compound & symmetry & system & functional & remark & result \\
\hline
trigonal MgZnSeS & P3m1, trigonal & - & r2SCAN & - & maximum polar-mode LO frequency ω$_{LO}$ 396 cm-1 \\
orthorhombic CuGeON & Pmc2$_{1}$, orthorhombic & - & r2SCAN & - & mean on-site force constant Φ$_{ii}$ of Cu 165 N/m; mean on-site force constant Φ$_{ii}$ of Ge 502 N/m; mean on-site force constant Φ$_{ii}$ of O 284 N/m; mean on-site force constant Φ$_{ii}$ of N 362 N/m \\
rhombohedral AuIrS$_{2}$ & R$\bar{3}$m, rhombohedral & T = 600 K & r2SCAN & - & κ$_{ph}$ 16 W/(m K); isotopically pure lattice thermal conductivity 16 W/(m K); polycrystalline lattice thermal conductivity (100 nm grain size) 9.0 W/(m K); phonon thermal diffusivity 7.7 mm²/s; constant-volume heat capacity 2.08 MJ/(m³ K); heat-capacity-weighted anharmonic phonon linewidth as a percentage of frequency 1.1 \\
IrAsS4 & C2/m & - & r²SCAN + spin-orbit coupling & The undoped crystal's own electrons and holes change the coefficient by 10 μV/K or more up to 10¹⁹ per cm³ at 600 K and up to 10²⁰ at 900 K, and the second set's often at heavier doping and lower temperature too. Those values, of which some even have their sign reversed, hang on the gap, and on giving electrons and holes the same relaxation time. r2SCAN usually makes a gap too narrow. HSE06 gives these bands a gap of 0.91 eV & undoped σ/τ along the least conducting axis at 300 K 0.00093 ×10¹⁸ per Ω m s; undoped σ/τ along the least conducting axis at 600 K 0.089 ×10¹⁸ per Ω m s; undoped σ/τ along the least conducting axis at 900 K 0.48 ×10¹⁸ per Ω m s \\
Ca2YBiO6 & R3 & holes & r²SCAN + spin-orbit coupling & The holes are so heavy that they may hop rather than move in bands, which the calculation assumes & S at carrier concentration 1e+18 cm⁻³ and T = 900 K 920 uV/K; S at carrier concentration 1e+19 cm⁻³ and T = 900 K 721 uV/K; S at carrier concentration 1e+20 cm⁻³ and T = 900 K 523 uV/K; S at carrier concentration 1e+21 cm⁻³ and T = 900 K 325 uV/K \\
hexagonal BaZnGe & P6$_{3}$/mmc, hexagonal & - & r²SCAN + spin-orbit coupling & The undoped crystal's own electrons and holes change the coefficient by 10 μV/K or more up to 10²¹ per cm³ at 300 K, up to 10²¹ at 600 K and up to 10²¹ at 900 K, and the second set's often at heavier doping and lower temperature too. Those values, of which some even have their sign reversed, hang on the overlap, and on giving electrons and holes the same relaxation time. r2SCAN can close a real gap. HSE06 gives these bands no gap & intrinsic electrical conductivity divided by the relaxation time at 300 K 69 ×10¹⁸ per Ω m s; intrinsic electrical conductivity divided by the relaxation time at 600 K 70 ×10¹⁸ per Ω m s; intrinsic electrical conductivity divided by the relaxation time at 900 K 73 ×10¹⁸ per Ω m s \\
tetragonal BaSr$_{4}$Ti$_{5}$O$_{15}$ & P4/mmm, tetragonal & - & r2SCAN & has imaginary modes & electronic contribution to the dielectric constant 5.72; optical index n 2.39; refractive index anisotropy (Δn) 0.001; sub-bandgap reflectance 0.168; electronic polarisability 44.1 Å³ per formula unit; maximum polar-mode LO frequency ω$_{LO}$ 779 cm-1 \\
monoclinic BiCdS$_{2}$Br & C2/m, monoclinic & free holes & r²SCAN + spin-orbit coupling & - & S at carrier concentration 1e+18 cm⁻³ and T = 300 K 572 uV/K; S at carrier concentration 1e+19 cm⁻³ and T = 300 K 378 uV/K; S at carrier concentration 1e+20 cm⁻³ and T = 300 K 215 uV/K; S at carrier concentration 1e+21 cm⁻³ and T = 300 K 93 uV/K \\
rhombohedral Ca$_{3}$ScRhO$_{6}$ & R$\bar{3}$c, rhombohedral & T = 600 K & r2SCAN & - & κ$_{lat}$ (a axis) 2.1 W/(m K); lattice thermal conductivity κ$_{l}$ in the b direction 2.1 W/(m K); lattice thermal conductivity along the c axis 4.1 W/(m K) \\
orthorhombic SrV$_{3}$O$_{7}$ & Pnma, orthorhombic & strontium 3d5/2 core state & r²SCAN+U & - & binding energy below the valence band edge 133.11 eV \\
As2SeS2 & R-3m & electrons & HSE06 + spin-orbit coupling & - & (S²σ/τ)_max at T = 300 K 17 ×10¹⁰ W/(m K² s); (S²σ/τ)_max at T = 600 K 59 ×10¹⁰ W/(m K² s); (S²σ/τ)_max at T = 900 K 100 ×10¹⁰ W/(m K² s) \\
monoclinic BaFe$_{2}$Se$_{3}$ & Pm, monoclinic & - & r²SCAN+rVV10 & - & r.m.s. amplitude of vibration of barium parallel to the a axis at 298 K 0.177 angstrom; rms displacement of Ba along the b axis at 298 K 0.118 angstrom; Ba c-axis RMS displacement at 298 K 0.146 angstrom; r.m.s. amplitude of vibration of iron parallel to the a axis at 298 K 0.114 angstrom; rms displacement of Fe along the b axis at 298 K 0.095 angstrom; Fe c-axis RMS displacement at 298 K 0.115 angstrom \\